{"formula": "NbW₂MoSe₈", "sg": "Pmm2, no. 25", "xc": "GFN1-xTB (tight binding)", "lowest optical phonon at the zone centre (negative if imaginary) [cm⁻¹]": 18.55}